Relaxed structures from a DFT study of C substituting for Si at the coincidence interface of C54 TiSi2(001) with Ta-terminated WC-type TaN(0001)

They can include metastable forms and reference structures, such as a clean host or a free molecule. Learned potentials proposed many of the starting structures, and made any amorphous part.

A slab (N57Si84Ta76Ti42), relaxed in r2SCAN with the first 59 atoms held:
259
Lattice="11.873 4.1324 0 2.3153 12.3972 0 0 0 34.83" pbc="T T F"
N 11.844 4.145 13.745
N 8.96 4.377 13.738
N 6.085 4.59 13.733
N 10.556 6.762 13.746
N 7.686 6.989 13.722
N 4.837 7.207 13.717
N 1.982 7.398 13.747
N 12.201 9.172 13.735
N 6.466 9.595 13.705
N 3.54 9.807 13.711
N 9.671 14.342 13.713
N 4.454 2.196 13.775
N 1.575 2.393 13.783
N 3.201 4.788 13.755
N 9.325 9.377 13.777
N 10.945 11.767 13.788
N 8.063 11.978 13.762
N 5.159 12.203 13.761
N 12.563 14.166 13.763
Ta 7.452 3.585 15.12
Ta 4.952 8.907 15.101
Ta 4.6 3.892 15.247
Ta 1.677 4.059 15.21
Ta 11.893 5.793 15.221
Ta 8.993 6.063 15.205
Ta 6.201 6.26 15.228
Ta 3.402 6.442 15.21
Ta 10.73 8.451 15.205
Ta 7.803 8.623 15.22
Ta 2.095 9.028 15.248
Ta 12.369 10.837 15.216
Ta 6.556 11.261 15.179
Ta 3.634 11.432 15.209
Ta 11.091 13.462 15.218
Ta 8.157 13.649 15.183
Ta 2.965 1.464 15.34
Ta 9.436 11.041 15.331
Ta 12.641 15.888 15.252
Si 10.111 5.504 17.448
Si 2.297 7.098 17.423
Si 11.968 9.564 17.449
Si 7.32 9.838 17.435
Si 5.025 10.939 17.399
Si 9.688 13.972 17.405
Si 5.088 2.686 17.46
Si 5.08 5.472 17.479
Si 7.348 7.04 17.46
Si 12.4 7.008 17.458
Ti 7.539 4.386 17.619
Ti 4.884 8.118 17.614
Si 2.646 9.87 17.597
Si 12.076 15.005 17.581
Ti 2.792 4.176 17.679
Ti 9.619 8.371 17.657
Ti 11.904 12.332 17.666
Ti 2.766 12.532 17.655
Ti 7.364 12.45 17.655
Si 2.771 1.491 17.88
Si 9.625 11.016 17.877
Ta 2.973 1.469 6.51
Ta 7.47 3.642 6.503
Ta 4.588 3.86 6.507
Ta 1.707 4.078 6.51
Ta 11.966 5.819 6.509
Ta 9.086 6.036 6.504
Ta 6.204 6.253 6.501
Ta 3.323 6.47 6.504
Ta 10.701 8.429 6.508
Ta 7.821 8.647 6.503
Ta 4.939 8.864 6.5
Ta 2.058 9.081 6.504
Ta 12.316 10.82 6.508
Ta 9.436 11.039 6.509
Ta 6.555 11.258 6.506
Ta 3.674 11.475 6.505
Ta 11.05 13.43 6.507
Ta 8.169 13.648 6.508
Ta 12.666 15.823 6.506
N 4.471 2.192 7.983
N 1.591 2.411 7.985
N 11.849 4.152 7.981
N 8.969 4.368 7.977
N 6.086 4.585 7.976
N 3.206 4.802 7.981
N 10.585 6.762 7.981
N 7.704 6.979 7.975
N 4.822 7.195 7.974
N 1.941 7.413 7.979
N 12.2 9.153 7.983
N 9.32 9.373 7.981
N 6.439 9.59 7.975
N 3.556 9.807 7.976
N 10.934 11.763 7.983
N 8.055 11.981 7.982
N 5.172 12.2 7.981
N 12.549 14.155 7.979
N 9.668 14.371 7.98
Ta 2.971 1.469 9.411
Ta 7.468 3.642 9.397
Ta 4.586 3.859 9.404
Ta 1.706 4.077 9.408
Ta 11.964 5.819 9.407
Ta 9.084 6.036 9.399
Ta 6.204 6.253 9.395
Ta 3.322 6.469 9.399
Ta 10.7 8.429 9.405
Ta 7.821 8.647 9.398
Ta 4.939 8.864 9.392
Ta 2.058 9.08 9.4
Ta 12.316 10.82 9.406
Ta 9.436 11.039 9.409
Ta 6.554 11.258 9.401
Ta 3.672 11.475 9.401
Ta 11.05 13.429 9.404
Ta 8.168 13.647 9.404
Ta 12.665 15.823 9.402
N 4.823 7.195 10.845
N 6.442 9.592 10.847
N 3.555 9.808 10.849
N 4.466 2.191 10.867
N 1.59 2.409 10.869
N 11.846 4.152 10.86
N 8.968 4.368 10.852
N 6.084 4.584 10.852
N 3.205 4.799 10.859
N 10.582 6.762 10.859
N 7.703 6.98 10.851
N 1.944 7.412 10.858
N 12.2 9.154 10.862
N 9.322 9.376 10.861
N 10.935 11.761 10.865
N 8.057 11.98 10.861
N 5.171 12.204 10.863
N 12.551 14.155 10.859
N 9.668 14.368 10.854
Ta 2.965 1.468 12.334
Ta 7.467 3.639 12.291
Ta 4.583 3.856 12.313
Ta 1.704 4.075 12.317
Ta 11.957 5.819 12.316
Ta 9.082 6.037 12.303
Ta 6.201 6.252 12.294
Ta 3.327 6.464 12.304
Ta 10.699 8.433 12.312
Ta 7.825 8.654 12.299
Ta 4.942 8.866 12.281
Ta 2.059 9.081 12.308
Ta 12.321 10.821 12.314
Ta 9.443 11.039 12.332
Ta 6.557 11.261 12.303
Ta 3.67 11.477 12.304
Ta 11.054 13.424 12.311
Ta 8.168 13.643 12.307
Ta 12.662 15.821 12.311
Ti 3.798 6.254 19.621
Ti 8.617 6.259 19.61
Si 8.678 3.506 19.7
Si 10.971 4.833 19.714
Si 1.409 4.882 19.697
Si 6.186 4.851 19.684
Si 11 7.627 19.67
Si 6.235 7.664 19.696
Si 3.722 8.988 19.711
Ti 6.153 10.378 19.706
Si 13.295 11.8 19.728
Ti 8.561 14.518 19.706
Ti 1.46 2.143 19.804
Si 3.918 3.477 19.782
Si 8.487 9.032 19.773
Ti 10.945 10.357 19.797
Si 3.85 11.777 19.801
Si 8.531 11.793 19.831
Si 6.186 13.102 19.839
Si 10.857 13.116 19.803
Ti 13.294 14.513 19.775
Si 6.269 3.527 21.844
Si 3.791 4.885 21.839
Si 8.554 4.88 21.805
Ti 6.186 6.255 21.841
Ti 10.973 6.253 21.841
Si 3.855 7.63 21.845
Si 8.602 7.632 21.829
Si 1.46 0.72 21.907
Ti 3.854 2.129 21.927
Si 1.506 3.548 21.894
Ti 1.429 6.256 21.877
Si 6.114 8.971 21.875
Si 10.9 8.956 21.887
Ti 3.803 10.353 21.891
Ti 8.54 10.379 21.918
Si 6.198 11.742 21.925
Si 10.953 11.774 21.9
Si 13.27 13.12 21.889
Si 8.512 13.154 21.904
Ti 10.932 14.534 21.876
Si 13.327 15.912 21.868
Si 7.426 5.584 23.932
Si 0.305 1.47 23.987
Si 2.612 2.837 24.037
Si 7.37 2.775 23.956
Ti 5.03 4.193 23.975
Ti 9.77 4.184 23.961
Si 2.676 5.555 23.989
Si 4.975 6.95 24.038
Si 9.739 6.926 23.967
Ti 2.626 8.314 23.995
Ti 7.391 8.326 23.991
Ti 12.141 8.328 24.006
Si 9.798 9.707 23.993
Si 7.313 11.045 24.048
Si 2.565 11.064 23.969
Ti 4.965 12.434 24.046
Ti 9.73 12.437 24.008
Si 7.373 13.809 24.031
Si 12.138 13.814 24.032
Si 5.035 9.7 24.077
Si 12.11 11.07 24.051
Ti 7.419 4.178 26.042
Si 2.664 1.481 26.138
Si 5.001 2.801 26.118
Si 5.136 5.532 26.138
Si 9.839 5.562 26.086
Si 2.742 6.911 26.065
Si 7.403 6.903 26.093
Ti 9.739 8.302 26.114
Si 12.049 9.667 26.115
Si 2.644 9.802 26.11
Si 9.732 11.053 26.125
Ti 2.588 12.463 26.088
Si 9.775 13.826 26.121
Si 12.049 15.208 26.108
Ti 2.652 4.246 26.231
Si 12.125 6.962 26.166
Si 7.374 9.672 26.185
Ti 7.34 12.443 26.211
Ti 4.955 8.328 26.323
Si 4.892 11.075 26.267
Ti 12.18 12.432 26.251
Si 1.474 6.215 28.024
Si 2.659 8.457 28.131
Si 4.01 3.45 28.244
Si 8.457 3.445 28.248
Si 11.113 5.043 28.245
Ti 8.664 6.137 28.215
Si 10.8 13.19 28.242
Ti 8.494 14.416 28.23
Ti 1.503 2.271 28.255
Si 6.315 4.716 28.284
Ti 4.019 6.213 28.282
Si 6.461 7.394 28.301
Si 11.008 7.628 28.271
Si 8.505 8.924 28.265
Ti 10.853 10.267 28.277
Ti 6.25 10.493 28.32
Si 8.741 11.696 28.252
Si 5.934 13.2 28.264
Ti 13.22 14.757 28.265
Si 3.67 11.992 28.436
Si 4.744 8.616 29.233

A slab (CN57Si83Ta76Ti42), relaxed in r2SCAN with the first 59 atoms held:
259
Lattice="11.873 4.1324 0 2.3153 12.3972 0 0 0 34.83" pbc="T T F"
N 11.844 4.145 13.745
N 8.96 4.377 13.738
N 6.085 4.59 13.733
N 10.556 6.762 13.746
N 7.686 6.989 13.722
N 4.837 7.207 13.717
N 1.982 7.398 13.747
N 12.201 9.172 13.735
N 6.466 9.595 13.705
N 3.54 9.807 13.711
N 9.671 14.342 13.713
N 4.454 2.196 13.775
N 1.575 2.393 13.783
N 3.201 4.788 13.755
N 9.325 9.377 13.777
N 10.945 11.767 13.788
N 8.063 11.978 13.762
N 5.159 12.203 13.761
N 12.563 14.166 13.763
Ta 7.452 3.585 15.12
Ta 4.952 8.907 15.101
Ta 4.6 3.892 15.247
Ta 1.677 4.059 15.21
Ta 11.893 5.793 15.221
Ta 8.993 6.063 15.205
Ta 6.201 6.26 15.228
Ta 3.402 6.442 15.21
Ta 10.73 8.451 15.205
Ta 7.803 8.623 15.22
Ta 2.095 9.028 15.248
Ta 12.369 10.837 15.216
Ta 6.556 11.261 15.179
Ta 3.634 11.432 15.209
Ta 11.091 13.462 15.218
Ta 8.157 13.649 15.183
Ta 2.965 1.464 15.34
Ta 9.436 11.041 15.331
Ta 12.641 15.888 15.252
Si 10.111 5.504 17.448
Si 2.297 7.098 17.423
Si 11.968 9.564 17.449
Si 7.32 9.838 17.435
Si 5.025 10.939 17.399
Si 9.688 13.972 17.405
Si 5.088 2.686 17.46
Si 5.08 5.472 17.479
Si 7.348 7.04 17.46
Si 12.4 7.008 17.458
Ti 7.539 4.386 17.619
Ti 4.884 8.118 17.614
Si 2.646 9.87 17.597
Si 12.076 15.005 17.581
Ti 2.792 4.176 17.679
Ti 9.619 8.371 17.657
Ti 11.904 12.332 17.666
Ti 2.766 12.532 17.655
Ti 7.364 12.45 17.655
Si 2.771 1.491 17.88
Si 9.625 11.016 17.877
Ta 2.973 1.469 6.51
Ta 7.47 3.642 6.503
Ta 4.588 3.86 6.507
Ta 1.707 4.078 6.51
Ta 11.966 5.819 6.509
Ta 9.086 6.036 6.504
Ta 6.204 6.253 6.501
Ta 3.323 6.47 6.504
Ta 10.701 8.429 6.508
Ta 7.821 8.647 6.503
Ta 4.939 8.864 6.5
Ta 2.058 9.081 6.504
Ta 12.316 10.82 6.508
Ta 9.436 11.039 6.509
Ta 6.555 11.258 6.506
Ta 3.674 11.475 6.505
Ta 11.05 13.43 6.507
Ta 8.169 13.648 6.508
Ta 12.666 15.823 6.505
N 4.471 2.192 7.983
N 1.591 2.411 7.985
N 11.849 4.152 7.981
N 8.969 4.368 7.977
N 6.086 4.585 7.976
N 3.206 4.802 7.981
N 10.585 6.762 7.981
N 7.704 6.979 7.975
N 4.822 7.195 7.973
N 1.941 7.413 7.979
N 12.2 9.153 7.983
N 9.32 9.373 7.981
N 6.439 9.59 7.975
N 3.556 9.807 7.976
N 10.934 11.763 7.983
N 8.055 11.981 7.982
N 5.172 12.2 7.981
N 12.549 14.155 7.979
N 9.668 14.371 7.98
Ta 2.971 1.469 9.411
Ta 7.468 3.642 9.397
Ta 4.586 3.859 9.404
Ta 1.706 4.077 9.408
Ta 11.964 5.819 9.407
Ta 9.084 6.036 9.399
Ta 6.204 6.253 9.395
Ta 3.322 6.469 9.399
Ta 10.7 8.429 9.405
Ta 7.821 8.647 9.398
Ta 4.939 8.864 9.392
Ta 2.058 9.08 9.4
Ta 12.316 10.82 9.406
Ta 9.436 11.039 9.409
Ta 6.554 11.258 9.401
Ta 3.672 11.475 9.401
Ta 11.05 13.429 9.404
Ta 8.168 13.647 9.404
Ta 12.665 15.823 9.402
N 4.823 7.195 10.845
N 6.442 9.592 10.847
N 3.555 9.808 10.849
N 4.466 2.191 10.867
N 1.59 2.409 10.869
N 11.846 4.152 10.86
N 8.968 4.368 10.852
N 6.084 4.584 10.852
N 3.205 4.799 10.859
N 10.582 6.762 10.859
N 7.703 6.98 10.851
N 1.944 7.412 10.858
N 12.2 9.154 10.862
N 9.322 9.376 10.861
N 10.935 11.761 10.864
N 8.057 11.98 10.861
N 5.171 12.204 10.863
N 12.551 14.155 10.859
N 9.668 14.368 10.854
Ta 2.965 1.468 12.335
Ta 7.467 3.639 12.291
Ta 4.583 3.855 12.313
Ta 1.704 4.075 12.317
Ta 11.957 5.819 12.316
Ta 9.082 6.037 12.303
Ta 6.2 6.252 12.294
Ta 3.327 6.464 12.304
Ta 10.699 8.433 12.312
Ta 7.825 8.654 12.299
Ta 4.942 8.866 12.282
Ta 2.059 9.081 12.308
Ta 12.321 10.821 12.314
Ta 9.443 11.039 12.332
Ta 6.557 11.261 12.303
Ta 3.67 11.477 12.304
Ta 11.054 13.424 12.311
Ta 8.168 13.643 12.307
Ta 12.662 15.821 12.311
Ti 3.796 6.246 19.609
Ti 8.613 6.256 19.622
Si 8.686 3.512 19.713
Si 6.184 4.839 19.692
Si 10.967 4.844 19.721
Si 1.401 4.881 19.69
Si 10.999 7.629 19.68
Si 6.231 7.652 19.688
Si 3.729 8.991 19.695
Ti 6.161 10.381 19.698
Si 13.293 11.805 19.718
Ti 8.565 14.521 19.72
Ti 1.458 2.153 19.799
Si 3.921 3.471 19.785
Si 8.496 9.032 19.78
Ti 10.944 10.361 19.798
Si 3.862 11.789 19.779
Si 8.54 11.802 19.838
Si 6.192 13.113 19.841
Si 10.863 13.128 19.812
Ti 13.303 14.526 19.767
Si 3.8 4.874 21.831
Si 8.557 4.878 21.844
Ti 6.207 6.239 21.836
Si 3.86 7.615 21.799
Si 6.153 8.96 21.833
Ti 3.785 10.369 21.848
Si 1.435 0.727 21.882
Ti 3.858 2.131 21.94
Si 6.283 3.526 21.884
Si 1.483 3.559 21.886
Ti 1.429 6.253 21.858
Ti 10.968 6.257 21.869
Si 8.6 7.63 21.853
Si 10.882 8.96 21.892
Ti 8.532 10.383 21.926
Si 6.216 11.743 21.914
Si 10.936 11.783 21.905
Si 8.509 13.149 21.936
Si 13.257 13.133 21.857
Ti 10.922 14.545 21.905
Si 13.318 15.92 21.881
Si 4.97 6.911 23.948
Ti 2.627 8.309 23.911
Si 5.031 9.686 23.905
Si 0.315 1.451 24.04
Si 7.374 2.795 24.045
Si 2.6 2.874 24.006
Ti 5.014 4.208 24.008
Ti 9.788 4.159 24.013
Si 2.662 5.535 23.985
Si 7.417 5.552 24.012
Si 9.708 6.903 23.985
Ti 7.374 8.335 24.02
Ti 12.106 8.314 24.021
Si 9.775 9.716 24.015
Si 2.612 11.109 23.986
Si 12.087 11.05 23.994
Ti 4.99 12.505 23.974
Si 12.161 13.815 24.006
Si 7.331 11.067 24.113
Ti 9.738 12.453 24.053
Si 7.382 13.854 24.096
Si 5.058 11.043 25.916
Si 2.509 6.864 25.971
Ti 4.973 8.316 26.049
Si 2.692 9.65 26.007
Si 2.611 1.567 26.068
Si 5.121 2.881 26.14
Si 9.822 5.524 26.133
Si 7.305 6.924 26.137
Ti 9.691 8.297 26.123
Ti 2.589 4.177 26.25
Ti 7.444 4.178 26.226
Si 4.902 5.633 26.217
Si 12.036 6.957 26.156
Si 12.083 9.716 26.158
Si 9.606 11.025 26.167
Ti 2.741 12.438 26.241
Ti 12.156 12.405 26.157
Si 9.829 13.782 26.207
Si 12.247 15.141 26.18
Ti 7.323 12.504 26.313
Si 7.347 9.716 26.361
C 3.554 8.993 27.576
Si 3.886 2.524 28.136
Si 5.217 12.614 28.066
Ti 8.479 6.06 28.213
Ti 3.597 7.032 28.179
Ti 5.179 10.05 28.151
Ti 13.641 14.167 28.232
Ti 1.303 2.182 28.298
Ti 6.451 2.383 28.307
Si 8.938 3.347 28.296
Si 10.881 4.886 28.298
Si 5.9 5.021 28.303
Si 1.258 5.058 28.264
Si 6.299 7.566 28.333
Si 10.857 7.602 28.294
Ti 10.773 10.303 28.316
Si 8.893 12.044 28.33
Si 11.085 13.134 28.372
Si 8.636 8.697 28.47
Si 12.928 11.641 28.806
Si 3.246 12.004 29.149

A slab (N57Si84Ta76Ti42), relaxed in r2SCAN with the first 59 atoms held:
259
Lattice="11.873 4.1324 0 2.3153 12.3972 0 0 0 34.83" pbc="T T F"
N 11.844 4.145 13.745
N 8.96 4.377 13.738
N 6.085 4.59 13.733
N 10.556 6.762 13.746
N 7.686 6.989 13.722
N 4.837 7.207 13.717
N 1.982 7.398 13.747
N 12.201 9.172 13.735
N 6.466 9.595 13.705
N 3.54 9.807 13.711
N 9.671 14.342 13.713
N 4.454 2.196 13.775
N 1.575 2.393 13.783
N 3.201 4.788 13.755
N 9.325 9.377 13.777
N 10.945 11.767 13.788
N 8.063 11.978 13.762
N 5.159 12.203 13.761
N 12.563 14.166 13.763
Ta 7.452 3.585 15.12
Ta 4.952 8.907 15.101
Ta 4.6 3.892 15.247
Ta 1.677 4.059 15.21
Ta 11.893 5.793 15.221
Ta 8.993 6.063 15.205
Ta 6.201 6.26 15.228
Ta 3.402 6.442 15.21
Ta 10.73 8.451 15.205
Ta 7.803 8.623 15.22
Ta 2.095 9.028 15.248
Ta 12.369 10.837 15.216
Ta 6.556 11.261 15.179
Ta 3.634 11.432 15.209
Ta 11.091 13.462 15.218
Ta 8.157 13.649 15.183
Ta 2.965 1.464 15.34
Ta 9.436 11.041 15.331
Ta 12.641 15.888 15.252
Si 10.111 5.504 17.448
Si 2.297 7.098 17.423
Si 11.968 9.564 17.449
Si 7.32 9.838 17.435
Si 5.025 10.939 17.399
Si 9.688 13.972 17.405
Si 5.088 2.686 17.46
Si 5.08 5.472 17.479
Si 7.348 7.04 17.46
Si 12.4 7.008 17.458
Ti 7.539 4.386 17.619
Ti 4.884 8.118 17.614
Si 2.646 9.87 17.597
Si 12.076 15.005 17.581
Ti 2.792 4.176 17.679
Ti 9.619 8.371 17.657
Ti 11.904 12.332 17.666
Ti 2.766 12.532 17.655
Ti 7.364 12.45 17.655
Si 2.771 1.491 17.88
Si 9.625 11.016 17.877
Ta 2.973 1.469 6.51
Ta 7.47 3.642 6.503
Ta 4.588 3.86 6.507
Ta 1.707 4.078 6.51
Ta 11.966 5.819 6.509
Ta 9.086 6.036 6.504
Ta 6.204 6.253 6.501
Ta 3.323 6.47 6.504
Ta 10.701 8.429 6.508
Ta 7.821 8.647 6.503
Ta 4.939 8.864 6.5
Ta 2.058 9.081 6.504
Ta 12.316 10.82 6.508
Ta 9.436 11.039 6.509
Ta 6.555 11.258 6.506
Ta 3.674 11.475 6.506
Ta 11.05 13.43 6.507
Ta 8.169 13.648 6.508
Ta 12.666 15.823 6.506
N 4.471 2.192 7.983
N 1.591 2.411 7.985
N 11.849 4.152 7.981
N 8.969 4.368 7.977
N 6.086 4.585 7.976
N 3.206 4.802 7.981
N 10.585 6.762 7.981
N 7.704 6.979 7.975
N 4.822 7.195 7.974
N 1.941 7.413 7.979
N 12.2 9.153 7.983
N 9.32 9.373 7.981
N 6.439 9.59 7.975
N 3.556 9.807 7.976
N 10.934 11.763 7.983
N 8.055 11.981 7.982
N 5.172 12.2 7.981
N 12.549 14.155 7.979
N 9.668 14.371 7.98
Ta 2.971 1.469 9.411
Ta 7.468 3.642 9.397
Ta 4.586 3.859 9.404
Ta 1.706 4.077 9.408
Ta 11.964 5.819 9.407
Ta 9.084 6.036 9.399
Ta 6.204 6.253 9.395
Ta 3.322 6.469 9.399
Ta 10.7 8.429 9.405
Ta 7.821 8.647 9.398
Ta 4.939 8.864 9.392
Ta 2.058 9.08 9.4
Ta 12.316 10.82 9.406
Ta 9.436 11.039 9.409
Ta 6.554 11.258 9.401
Ta 3.672 11.475 9.401
Ta 11.05 13.429 9.404
Ta 8.168 13.647 9.404
Ta 12.665 15.823 9.402
N 4.823 7.195 10.845
N 6.442 9.592 10.847
N 3.555 9.808 10.849
N 4.466 2.191 10.867
N 1.59 2.409 10.869
N 11.846 4.152 10.86
N 8.968 4.368 10.852
N 6.084 4.584 10.852
N 3.205 4.799 10.859
N 10.582 6.762 10.859
N 7.703 6.98 10.851
N 1.944 7.412 10.858
N 12.2 9.154 10.862
N 9.322 9.376 10.861
N 10.935 11.761 10.865
N 8.057 11.98 10.861
N 5.171 12.204 10.863
N 12.551 14.155 10.859
N 9.668 14.368 10.854
Ta 2.965 1.468 12.335
Ta 7.466 3.639 12.291
Ta 4.583 3.856 12.313
Ta 1.704 4.075 12.317
Ta 11.957 5.819 12.316
Ta 9.082 6.037 12.303
Ta 6.2 6.252 12.294
Ta 3.327 6.464 12.304
Ta 10.699 8.433 12.312
Ta 7.825 8.654 12.299
Ta 4.942 8.866 12.281
Ta 2.059 9.081 12.308
Ta 12.321 10.821 12.314
Ta 9.443 11.039 12.332
Ta 6.557 11.261 12.303
Ta 3.67 11.477 12.304
Ta 11.054 13.424 12.311
Ta 8.168 13.643 12.307
Ta 12.662 15.821 12.311
Ti 3.794 6.253 19.62
Ti 8.612 6.253 19.61
Si 8.682 3.507 19.707
Si 6.185 4.845 19.681
Si 10.965 4.832 19.722
Si 1.405 4.878 19.695
Si 10.999 7.624 19.675
Si 6.229 7.662 19.686
Si 3.728 8.993 19.711
Ti 6.156 10.382 19.696
Si 13.297 11.806 19.729
Ti 8.563 14.519 19.709
Ti 1.455 2.142 19.805
Si 3.913 3.473 19.782
Si 8.492 9.033 19.765
Ti 10.948 10.357 19.792
Si 3.852 11.779 19.797
Si 8.535 11.799 19.829
Si 6.191 13.109 19.836
Si 10.863 13.122 19.804
Ti 13.299 14.518 19.785
Si 3.785 4.881 21.837
Si 8.559 4.875 21.818
Ti 6.196 6.247 21.818
Si 3.84 7.629 21.838
Si 8.606 7.626 21.813
Si 6.123 8.973 21.834
Si 1.443 0.718 21.911
Ti 3.855 2.125 21.927
Si 1.497 3.545 21.893
Si 6.269 3.529 21.851
Ti 10.981 6.247 21.862
Ti 1.43 6.252 21.875
Si 10.9 8.959 21.879
Ti 3.783 10.37 21.889
Ti 8.535 10.383 21.907
Si 6.195 11.748 21.907
Si 10.95 11.775 21.892
Si 13.269 13.124 21.904
Si 8.51 13.155 21.911
Ti 10.927 14.537 21.887
Si 13.337 15.91 21.909
Si 9.727 6.92 23.942
Si 2.597 2.82 24.013
Si 7.363 2.794 23.978
Ti 5.011 4.176 23.971
Ti 9.76 4.179 23.998
Si 2.661 5.538 24.011
Si 7.415 5.578 23.954
Si 4.975 6.901 23.954
Ti 2.644 8.325 24.019
Ti 7.383 8.323 23.952
Ti 12.12 8.312 24.007
Si 5.04 9.706 23.963
Si 9.791 9.725 23.972
Si 12.103 11.088 24.01
Ti 4.983 12.445 24.019
Ti 9.739 12.464 24.007
Si 12.158 13.849 24.023
Si 0.303 1.42 24.064
Si 2.568 11.064 24.078
Si 7.335 11.084 24.056
Si 7.364 13.829 24.069
Si 2.54 1.461 26.083
Si 5.101 2.853 26.109
Ti 7.421 4.201 26.103
Si 5.036 5.541 26.135
Si 9.749 5.598 26.097
Si 2.62 6.893 26.114
Si 7.314 6.939 26.076
Ti 5.011 8.297 26.072
Ti 9.74 8.323 26.053
Si 7.425 9.687 26.115
Si 12.152 9.714 26.126
Si 4.955 10.956 26.122
Si 9.697 11.076 26.127
Si 9.737 13.848 26.116
Ti 2.629 4.133 26.229
Si 12.024 6.97 26.164
Si 2.706 9.684 26.25
Ti 12.133 12.458 26.194
Si 12.103 15.222 26.175
Ti 2.645 12.435 26.327
Ti 7.291 12.471 26.266
Si 3.815 2.161 28.03
Si 4.942 12.307 28.143
Si 1.275 4.925 28.247
Si 6.138 4.88 28.248
Ti 3.779 6.095 28.23
Ti 8.487 6.364 28.21
Si 6.037 7.457 28.236
Si 1.665 7.568 28.245
Ti 10.979 10.49 28.238
Si 8.68 11.717 28.247
Si 10.741 13.214 28.243
Ti 1.268 2.157 28.3
Ti 6.308 2.245 28.266
Si 8.66 3.571 28.255
Si 10.697 5.113 28.302
Si 10.841 7.79 28.298
Si 8.7 9.06 28.258
Ti 6.253 10.136 28.273
Ti 13.23 14.4 28.307
Si 3.927 8.773 28.42
Si 2.85 12.149 29.235
